Computed values

Formula & Symmetry & Case & Functional & Remark & Result \\
\hline
chalcopyrite SnZnP$_2$ & - & Na substitutional on Sn ($\mathrm{Na_{Sn}}$), 1 in 8 & HSE06 hybrid DFT & doubtful: it includes the strain energy of another functional's geometry & substitution energy E$_{sub}$ 2.2 eV \\
Hf2RuRh & Fm-3m & Ag substituting for Rh, 1 in 8 & HSE06 hybrid DFT & - & substitution energy E$_{sub}$ 2.3 eV \\
VZr$_3$HfN$_5$ & #107 & - & MACE-MPA-0 (machine-learned potential) & not the ground state & G$_{Hill}$ 118.1 GPa; VRH Young's modulus 306.1 GPa; second-order elastic constant C$_{11}$ 412.8 GPa; second-order elastic constant C$_{12}$ 195.2 GPa; second-order elastic constant C$_{13}$ 149.0 GPa; second-order elastic constant C$_{33}$ 439.5 GPa \\
LaK$_2$RbI$_6$ & #146 & - & r2SCAN meta-GGA & - & calculated widest gap in the density of states around E$_F$ 3.710 eV; calculated highest occupied to lowest unoccupied eigenvalue gap 3.710 eV \\